With r2SCAN, we obtain for Sn5C3 (Cm) a density of 6.410 g/cm³, a mean distance to the nearest neighbour of 2.275 Å, a lattice constant a of 14.58 Å, a lattice constant b of 3.638 Å, a lattice constant c of 6.867 Å and a β of the conventional cell of 116.4 °.
With PBEsol, we obtain for InGaS3 (P63/mmc) a volume of 21.1 Å³ per atom.
Calculations on LiNbO3-type manganese metastannate with rigid-ion Morse (force field) yield a lowest optical phonon at the zone centre (negative if imaginary) of 132.1 cm⁻¹.
Calculations on a 2D form of Ba3 O6 S1 with PBEsol (remark: doubtful) yield a hole mass (harmonic mean over directions) of 1.878 m_e.
Calculations on InGa3Te4 (P3m1) with SevenNet-l3i5+D3(BJ) (machine-learned potential) yield an elastic constant C44 of 7.62 GPa and a Poisson's ratio (Hill average) of 0.322.
Calculations on CdPbSTe (P3m1) with PET-MAD-S 1.6 (machine-learned potential) yield a lowest optical phonon at the zone centre (negative if imaginary) of 12.93 cm⁻¹.
Calculations on N6 Nb2 Ti3 Zr1 (P4/mmm) (+4.5% uniaxial strain along [100]) with WC yield a density of states within about 0.4 eV of the Fermi level of 0.467 states/eV per atom.
Calculations on Mg3 O4 Zn1 (Cmmm) (-2.4% uniaxial strain along [010], other dimensions held) with PBE+D3(BJ) yield an electron effective mass of 0.31 electron masses.
With revPBE, we obtain for Re1 Se4 Ti1 (P-6m2) (remark: doubtful: it includes the strain energy of another functional's geometry) a formation energy of -0.47 eV per atom.
With PBEsol, we obtain for Ba1 Ca2 F6 (P-3m1) (-0.8% biaxial strain in the (0001) plane) a strain normal to the (0001) plane of 0.733 %.
With PBE, we obtain for Co3 Pd1 (P-6m2) a density of 9.666 g/cm³, a mean distance to the nearest neighbour of 2.493 Å, a lattice constant a of 2.606 Å, a lattice constant c of 8.273 Å and a mean distance from the Pd site to its 12 nearest neighbours of 2.634 Å.
Calculations on Zn5S4Te (R3m) with PET-MAD-S 1.6 (machine-learned potential) yield a volume of 21.2 Å³ per atom.
Calculations on Lu1 O7 Si2 Y1 (C2) with PET-OMat-S (machine-learned potential) yield a volume of 13.0 Å³ per atom.
Calculations on GaS (P-6m2) with PBE+D2 yield a theoretical band gap of 1.53 eV. Experiment gives GaS (phase not stated) a band gap of 2.5 eV (indirect, bulk).
Calculations on Pb2Cd2S3Se (P3m1) with PBEsol yield a lattice constant a of 4.251 Å, a lattice constant c of 15.35 Å, a density of 5.630 g/cm³ and a mean distance to the nearest neighbour of 2.646 Å.
Calculations on samarium monotelluride (P63/mmc) (started as NiAs type) with PET-OMat-S (machine-learned potential) yield a lowest optical phonon at the zone centre (negative if imaginary) of 94.49 cm⁻¹.